Calculated properties

Crystal  System  Functional  Remark  Standard ΔG at 25 °C [kJ mol⁻¹]
the aqueous conversion of [VO(H2O2)(O2)(H2O)3]⁺ (distorted pentagonal bipyramidal, singlet, ligand bound by 2 O and 1 OH, protonated at O and coordinated O) to [VO(H2O2)(O2)(H2O)2]⁺ (pentagonal pyramidal, singlet, ligand bound by 2 O and 1 OH, protonated at O and coordinated O)  balanced by liquid water; ligand, in any protonation state: peroxide  PBE0-D3(BJ)/SMD//B3LYP-D4 with no outer waters  not checked against measurements  6.0
aqueous conversion of [Co(C3H6NO2)(H2O)4]⁺ (octahedral, quartet, ligand bound by 1 amine N and 1 carboxyl O) to [Co(C3H6NO2)(H2O)3]⁺ (trigonal bipyramidal, quartet, ligand bound by 1 amine N and 1 carboxyl O)  balanced by liquid water; ligand, in any protonation state: L-alaninate  r²SCAN-D4/SMD//B3LYP-D4 with no outer waters  not checked against measurements  18.6
aqueous conversion of [Ta(H3SiO4)(OH)4(H2O)] (distorted octahedral, singlet, ligand bound by 1 O, protonated at O ×3) to [Ta(H3SiO4)(OH)4] (trigonal bipyramidal, singlet, ligand bound by 1 O, protonated at O ×3)  balanced by liquid water; ligand, in any protonation state: silicate  ωB97M-V/SMD//B3LYP-D4 with no outer waters  not checked against measurements  19.9
aqueous conversion of [Cd(C6H4N3)(H2O)5]⁺ (octahedral, singlet, ligand bound by 1 ring N) to [Cd(C6H4N3)(H2O)4]⁺ (trigonal bipyramidal, singlet, ligand bound by 1 ring N)  balanced by liquid water; ligand, in any protonation state: benzotriazole  LC-ωPBE-D3(BJ)/SMD//B3LYP-D4 with no outer waters  not checked against measurements  3.2
aqueous conversion of [Ba(C5H7O2)(H2O)7]⁺ (distorted tricapped trigonal prismatic, singlet, ligand bound by 2 carbonyl O) to [Ba(C5H7O2)(H2O)5]⁺ (capped octahedral, singlet, ligand bound by 2 carbonyl O)  balanced by liquid water; ligand, in any protonation state: acetylacetonate  LC-ωPBE-D3(BJ)/SMD//B3LYP-D4 with no outer waters  not checked against measurements  -8.8
aqueous conversion of [Zn(OH)2(H2O)3] (distorted trigonal bipyramidal, singlet) to [Zn(OH)2(H2O)2] (tetrahedral, singlet)  stoichiometry completed with H₂O(l)  LC-ωPBE-D3(BJ)/SMD//B3LYP-D4 with no outer waters  not checked against measurements  -16.8
the aqueous conversion of [BaF(OH)(H2O)7] (distorted tricapped trigonal prismatic, singlet) to [BaF(OH)(H2O)6] (square antiprismatic, singlet)  balanced by liquid water  r²SCAN-D4/SMD//B3LYP-D4 with no outer waters  not checked against measurements  -14.9
aqueous conversion of [Zn(NH3)2(H2O)4]²⁺ (octahedral, singlet) to [Zn(NH3)2(H2O)3]²⁺ (trigonal bipyramidal, singlet)  stoichiometry completed with H₂O(l)  ωB97M-V/SMD//B3LYP-D4 with 12 explicit outer waters and a learned potential's vibrations  not checked against measurements; unsure by about 10 kJ/mol  10.0